Simulation summary

revTPSS run on Ta4Nb2C3 (space group P3m1, No. 156), neutral B_i center, calculated in a cell of 36 atoms finished: density of states within about 0.4 eV of the Fermi energy = 0.333 states/eV per atom
LDA run on Sc5Ge2Te2 (space group Cmce, No. 64), neutral Sc_Ge center, calculated in a cell of 36 atoms finished: density of states within about 0.4 eV of the Fermi energy = 0.903 states/eV per atom
HSE06 run on Sc2IrAg (space group P4/mmm, No. 123), Co_Ir center, 1 out of 8 finished: density of states within about 0.4 eV of the Fermi energy = 0.461 states/eV per atom
rev-vdW-DF2 run on Ta2Pt2Se5Te3 (space group P3m1, No. 156) finished: density of states within about 0.4 eV of the Fermi energy = 0.415 states/eV per atom
r2SCAN+rVV10 run on ZrSnTe4, ultrathin sheet finished: density of states within about 0.4 eV of the Fermi energy = 0.373 states/eV per atom
HSE06 run on Pt3AgCu2Al2 (space group Pmmm, No. 47) finished: density of states within about 0.4 eV of the Fermi energy = 0.190 states/eV per atom
r2SCAN+SOC run on Sr2Ir3Rh (space group R-3m), neutral Ir vacancy, 24-atom cell finished: density of states within about 0.4 eV of the Fermi energy = 0.880 states/eV per atom
SCAN+rVV10 run on Y6Ag4AlGa (space group I4/mmm, No. 139) finished: density of states within about 0.4 eV of the Fermi energy = 0.584 states/eV per atom
rMS-RPBEl run on AlB2-type yttrium disilicide, Sb_Si center, 1 out of 24 finished: density of states within about 0.4 eV of the Fermi energy = 0.505 states/eV per atom
rMS-RPBEl run on Nb4CuSi (space group P4/mcc, No. 124), Au_Cu center, 1 out of 4 finished: density of states within about 0.4 eV of the Fermi energy = 0.867 states/eV per atom
BEEF-vdW run on CaRh2P2 (space group I4/mmm, No. 139), Pt_Rh center, 1 out of 10 finished: density of states within about 0.4 eV of the Fermi energy = 0.526 states/eV per atom
GAM run on MnFe3Se4 (space group P-42m), As substituting for Se, 1 in 16 finished: density of states within about 0.4 eV of the Fermi energy = 0.799 states/eV per atom, total magnetic moment per cell = 0.090 μB, largest single-site spin moment (m_max) = 3.058 μB
AM05 run on Ru3IrCo3 (space group P3m1, No. 156), Mn_Ru center (site 6 of 6), with 16.7% manganese finished: density of states within about 0.4 eV of the Fermi energy = 1.112 states/eV per atom, spin polarization around the Fermi energy = -9.78 %, total magnetic moment per cell = 8.04 μB, largest single-site spin moment (m_max) = 1.677 μB
PBEsol run on Mn4NiAuN2 (space group P-6m2), Pd substituting for Ni, 1 in 4 finished: density of states within about 0.4 eV of the Fermi energy = 0.676 states/eV per atom, spin polarization around the Fermi energy = -21.97 %, total magnetic moment per cell = 39.98 μB, largest single-site spin moment (m_max) = 2.378 μB
HSE06 run on SrMg2Au4Al (space group R-3m, No. 166), neutral Vac_Mg center, calculated in a cell of 32 atoms finished: density of states within about 0.4 eV of the Fermi energy = 0.308 states/eV per atom
HSE06 run on Ta7Mo (space group P2/m, No. 10), neutral Ta_Mo center, calculated in a cell of 32 atoms finished: density of states within about 0.4 eV of the Fermi energy = 0.970 states/eV per atom